DFT results

vacuum-separated Hf0.5Zr0.5O2 (-111) slab containing 5 cation layers and constructed from the monoclinic structure (space group P21/c), Hf and Zr in alternate planes, at -3% biaxial strain, bare by r2SCAN+rVV10 (remark: not checked against measurements; the k-mesh can miss a band edge) → electron affinity (from the bulk band edge, face with the higher vacuum level) 3.11 eV, electron affinity (from the bulk band edge, face with the lower vacuum level) 3.03 eV